* Sc18Zr6TaAl15C32 (Cm): r²SCAN magnetic moment per atom 0.00 Bohr magnetons per atom
* ordered ZrGa<sub>0.5</sub>Al<sub>1.5</sub> (P6<sub>3</sub>/mmc, #194): r²SCAN magnetic moment per atom 0.00 Bohr magnetons per atom
* hexagonal TbYB4 (P6/mmm, hexagonal): r2SCAN+rVV10 (remark: 4f moments left out) magnetic moment per atom 0.00 Bohr magnetons per atom
* Lu6Zr26C31 (Pm-3m): r²SCAN magnetic moment per atom 0.01 Bohr magnetons per atom
* SrNdScGeO<sub>6</sub> (Pc, #7): r²SCAN (remark: 4f moments left out) magnetic moment per atom 0.00 Bohr magnetons per atom
* ordered In<sub>0.5</sub>Ga<sub>0.5</sub>S (Cmc2<sub>1</sub>, #36): r2SCAN+rVV10 magnetic moment per atom 0.00 Bohr magnetons per atom
* Hf<sub>9</sub>Ga<sub>2</sub>C<sub>6</sub> (P-31m, #162): r²SCAN magnetic moment per atom 0.00 Bohr magnetons per atom
* CaCuP (P6<sub>3</sub>/mmc, #194): r2SCANh magnetic moment per atom 0.00 Bohr magnetons per atom
* RuGaAl (I4mm): r²SCAN magnetic moment per atom 0.00 Bohr magnetons per atom
* AgAuSc2O4 (P-6m2): HSE magnetic moment per atom 0.00 Bohr magnetons per atom
* Sr<sub>3</sub>Cl<sub>2</sub>F<sub>4</sub> (P4/nmm, #129): r2SCAN+rVV10 magnetic moment per atom 0.00 Bohr magnetons per atom
* Fe8TiO14 (R3): r2SCAN+U magnetic moment per atom 0.43 Bohr magnetons per atom
* Ni<sub>3</sub>Sn<sub>2</sub>Si<sub>2</sub> (P2<sub>1</sub>/m, #11): r²SCAN magnetic moment per atom 0.00 Bohr magnetons per atom
* LaRhZnSi2 (I-4m2): r²SCAN magnetic moment per atom 0.00 Bohr magnetons per atom
* GaV(P<sub>2</sub>O<sub>7</sub>)<sub>2</sub> (P-1, #2): r2SCAN+rVV10 magnetic moment per atom 0.00 Bohr magnetons per atom
* Ti<sub>2</sub>TaSiB<sub>2</sub> (Cmcm, #63): r²SCAN magnetic moment per atom 0.00 Bohr magnetons per atom
* Th<sub>5</sub>AgIn<sub>2</sub> (I4/mcm, #140): r²SCAN magnetic moment per atom 0.00 Bohr magnetons per atom
* Na<sub>3</sub>Ba<sub>4</sub>O<sub>2</sub> (P4<sub>2</sub>/mnm, #136): r²SCAN (remark: the magnetic order is undecided) magnetic moment per atom 0.04 Bohr magnetons per atom
* Sr3LaAl8 (Pmma): BEEF-vdW magnetic moment per atom 0.00 Bohr magnetons per atom
* TiSe<sub>3</sub> (P2<sub>1</sub>/m, #11): r2SCAN+rVV10 magnetic moment per atom 0.00 Bohr magnetons per atom
* CaY<sub>2</sub>O<sub>4</sub> (Pnma, #62): r²SCAN magnetic moment per atom 0.00 Bohr magnetons per atom
* GeS (Pm): r2SCAN+rVV10 magnetic moment per atom 0.00 Bohr magnetons per atom
* DyRuBeB (P2<sub>1</sub>2<sub>1</sub>2<sub>1</sub>, #19): r²SCAN (remark: 4f moments left out) magnetic moment per atom 0.00 Bohr magnetons per atom
* NaLaBiSb<sub>3</sub>O<sub>11</sub> (P23, #195): r²SCAN magnetic moment per atom 0.00 Bohr magnetons per atom
* MgBe<sub>31</sub>C<sub>16</sub> (I-43m, #217): r2SCAN+rVV10 magnetic moment per atom 0.00 Bohr magnetons per atom
* Cs<sub>2</sub>S<sub>8</sub>O<sub>25</sub> (P-1, #2): r2SCAN+rVV10 magnetic moment per atom 0.00 Bohr magnetons per atom
* Ca10CoCr9O38(O2) (C2): r2SCAN+U magnetic moment per atom 0.05 Bohr magnetons per atom
* Li3Nb2V5Pd4 (Pmma): r²SCAN (remark: the magnetic order is undecided) magnetic moment per atom 0.00 Bohr magnetons per atom
* Sr<sub>3</sub>SnTe<sub>4</sub> (Cmmm, #65): HSE magnetic moment per atom 0.00 Bohr magnetons per atom
* Hf<sub>3</sub>MnHg<sub>2</sub> (P4/nmm, #129): r²SCAN magnetic moment per atom 0.00 Bohr magnetons per atom
* Hf<sub>5</sub>Ir<sub>2</sub>Cu<sub>3</sub>AlSn<sub>4</sub> (Imm2, #44): r²SCAN magnetic moment per atom 0.00 Bohr magnetons per atom
* Sr2Ga2O5 (Ima2): r²SCAN magnetic moment per atom 0.00 Bohr magnetons per atom